r2SCANh gives CdZnAsI (space group #33) a heat of formation of -0.4 eV per atom.

r2SCAN+rVV10 gives Mg₆SbAsN₂ (space group #123) a heat of formation of -0.8 eV per atom.

r²SCAN gives Ta₃V₇O₂₅ (space group #85) a heat of formation of -2.7 eV per atom.

r²SCAN predicts that Ni₆RuPt₅ (space group #47) has a heat of formation of -0.1 eV per atom.

r2SCAN+rVV10 gives KY₂PaO₆ (space group #164) a heat of formation of -3.6 eV per atom.

r²SCAN gives Ca6Ga2O (space group P21/c) a heat of formation of -0.9 eV per atom.

r2SCAN+rVV10 gives Mg₈Hg₃TcTe₁₂ (space group #1) a heat of formation of -0.6 eV per atom.

r²SCAN predicts that InBO3 (space group P-62c) has a heat of formation of -2.2 eV per atom.